orthorhombic ordered CoSi0.5Ge0.5 [Pmc21], uniaxially strained by +0.8% along [100]; DFT-PBEsol; calculated electronic band gap: 0.0 eV
GaAl4PAs4 [R3m]; HSEsol; calculated electronic band gap: 1.9 eV
tungsten sulfide (WS2), 2D slab, +3% uniaxial strain along the shortest lattice vector; GFN1-xTB (tight binding); calculated electronic band gap: 1.9 eV
orthorhombic platinum nickel germanide (PtNi3Ge4) [Cmmm], pressurized to 2 GPa; DFT-PBE; calculated electronic band gap: 0.0 eV
zinc-blende PbSe; HSE06@PBE; calculated electronic band gap: 1.0 eV [experiment: PbSe (cubic, Fm-3m): band gap 0.28 eV]
trigonal ordered Mg0.5Zn0.5Se [P3m1]; HSE06@PBE; calculated electronic band gap: 2.6 eV
low cristobalite (SiO2); HSEsol; calculated electronic band gap: 7.4 eV [experiment: SiO2 (phase not stated): band gap 9.0 eV (indirect)]
thallium gallium telluride (TlGaTe2), 2D slab, uniaxial ΔL/L_0 = -1.5% along the in-plane direction orthogonal to a shortest lattice vector; HSE06@PBE; calculated electronic band gap: 1.1 eV
ZrPtSi2 [Pmc21]; rSCAN; calculated electronic band gap: 0.0 eV
monoclinic Mo3TaS6Se2 [Pm], +2% biaxial strain parallel to (001); r2SCAN+rVV10; calculated electronic band gap: 0.0 eV
trigonal SiC [P3m1]; GW (G0W0@PBE); calculated electronic band gap: 2.6 eV [experiment: SiC (8H, P63mc): band gap 2.86 eV (indirect, exciton gap)]
rhombohedral intermetallic CrMnPt2Cd2 [R3m]; DFT-PBE (remark: not the ground state); calculated electronic band gap: 0.0 eV